First-principles data

We ran PBE on Y₃LuN₄ in Pm3̄m, no. 221 and found that its modulus of rigidity (Hill average) is 126.2 GPa, its polycrystalline Young's modulus (Hill) is 301.2 GPa, its ΔH_mix relative to YN (Fm3̄m) and LuN (Fm3̄m) is 14.97 meV atom⁻¹, its Hill-averaged Poisson ratio is 0.194, its polycrystalline longitudinal sound velocity is 6.804 km s⁻¹ and its polycrystalline shear wave velocity is 4.193 km s⁻¹.